First-principles data

Al2 Co2 Ir1 Rh1 Ti2 in P$\bar{4}$m2, No. 115, Fe$_{\mathrm{Co}}$ (site 1 of 2), 1-in-8 replacement / PBEsol / length of lattice vector a 4.199 angstrom / c-axis lattice parameter 5.928 angstrom / average bond length at the dopant site (8 nearest neighbors) 2.558 angstrom / relative change in mean atomic volume -0.169 %
gallium aluminum phosphide GaAl$_2$P$_3$ in P31m, No. 157 / HSE06 / length of lattice vector a 6.689 angstrom / c-axis lattice parameter 6.348 angstrom / mass density 2.925 g/cm3 / average nearest-neighbour interatomic distance 2.367 angstrom / shortest nearest-neighbor distance 2.365 angstrom